Calculated properties

As$_2$CuO$_6$ in #12 was studied in r2SCAN+U, where its formation energy equals -1.27 eV per atom.
Within r2SCAN, ordered Mg$_{0.5}$Cd$_{0.5}$GeP$_2$ in #82 is found to have a calculated least direct gap of 1.78 eV.
Pa2Pt in Fmmm was studied in r2SCAN, where its shear modulus equals 48 GPa and its Young's modulus equals 130 GPa.
dolomite-type B$_2$MnO$_6$Sn was studied in r2SCAN, where its shear modulus equals 72 GPa and its Young's modulus equals 188 GPa.
Within r2SCAN, the (20$\bar{2}$1) OZr$_3$ surface in #182 is found to have a work function of 3.17 eV.
Within DD-r2SCANH with spin-orbit coupling, N$_3$SrW in #12 is found to have an excess of the least direct gap over the band gap by DD-r2SCANH of 0.12 eV.
Within r2SCAN+rVV10 with independent particles and HSE06's gap, chalcopyrite As$_2$MgSn is found to have a spread of the onset of absorption between polarisations of 0.09 eV, an electronic permittivity by independent particles of 9.56, a limiting solar efficiency of a film 500 nm thick of 29.8 % and an absorption coefficient at 589 nm of 6.55 per μm.
Within r2SCAN+rVV10, the (10$\bar{1}$4) Co$_2$Fe$_5$ surface in #166 is found to have a surface energy of 3.13 J/m².